First-principles data

Cs3BiV2O8 (P-3m1, trigonal) by r²SCAN => G-modulus 18.9 GPa, Young's modulus of elasticity 50.0 GPa, Poisson's ratio (μ) 0.32, density ρ 5.06 g/cm3, bulk modulus (K) 44.4 GPa, A^U 2.6
Ba5ZnGa2 (I4/mcm, tetragonal) by r²SCAN => G-modulus 8.5 GPa, Young's modulus of elasticity 22.0 GPa, Poisson's ratio (μ) 0.30, density ρ 4.47 g/cm3, bulk modulus (K) 18.0 GPa, A^U 0.39
Zn(NO3)2·2H2O (P2_1/c, monoclinic) by r2SCAN+rVV10 => G-modulus 18.6 GPa, Young's modulus of elasticity 46.7 GPa, Poisson's ratio (μ) 0.26, density ρ 2.70 g/cm3, bulk modulus (K) 31.6 GPa, A^U 0.59
Ag2MnF5 (C2/c, monoclinic) by r2SCAN+U => G-modulus 15.9 GPa, Young's modulus of elasticity 43.6 GPa, Poisson's ratio (μ) 0.38, density ρ 5.47 g/cm3, bulk modulus (K) 55.4 GPa, A^U 2.0
La6Ge2VS14 (P3) by r²SCAN => G-modulus 33.7 GPa, Young's modulus of elasticity 85.9 GPa, Poisson's ratio (μ) 0.28, density ρ 4.51 g/cm3, bulk modulus (K) 63.7 GPa, A^U 0.13
Mg3NiIr2In3 (P-62m, hexagonal) by r²SCAN => G-modulus 44.5 GPa, Young's modulus of elasticity 118 GPa, Poisson's ratio (μ) 0.32, density ρ 9.15 g/cm3, bulk modulus (K) 107 GPa, A^U 0.11
YRu2IrC (P4/mmm, tetragonal) by r²SCAN => G-modulus 138 GPa, Young's modulus of elasticity 347 GPa, Poisson's ratio (μ) 0.26, density ρ 11.5 g/cm3, bulk modulus (K) 240 GPa, A^U 0.07
ordered LaNi2Ge0.5Si1.5 (P-4m2, tetragonal) by r²SCAN => G-modulus 60.8 GPa, Young's modulus of elasticity 158 GPa, Poisson's ratio (μ) 0.30, density ρ 6.81 g/cm3, bulk modulus (K) 128 GPa, A^U 0.66
cubic antiperovskite Ca3AsN by r²SCAN => G-modulus 57.0 GPa, Young's modulus of elasticity 133 GPa, Poisson's ratio (μ) 0.17, density ρ 3.26 g/cm3, bulk modulus (K) 66.4 GPa, A^U 0.06
AgInGa6 (Pmm2, orthorhombic) by r²SCAN => G-modulus 17.8 GPa, Young's modulus of elasticity 48.8 GPa, Poisson's ratio (μ) 0.37, density ρ 6.98 g/cm3, bulk modulus (K) 59.9 GPa, A^U 0.43
CaNi (R-3m, rhombohedral) by r2SCAN+rVV10 => G-modulus 16.5 GPa, Young's modulus of elasticity 42.8 GPa, Poisson's ratio (μ) 0.30, density ρ 3.37 g/cm3, bulk modulus (K) 33.1 GPa, A^U 2.9
Gd2Mo3O12 (gadolinium molybdate) (Pba2, orthorhombic) by r²SCAN => G-modulus 28.9 GPa, Young's modulus of elasticity 71.0 GPa, Poisson's ratio (μ) 0.23, density ρ 4.53 g/cm3, bulk modulus (K) 41.6 GPa, A^U 0.19; vs measured: Gd2Mo3O12 (phase not stated): density 4.58 g/cm³ (single crystal)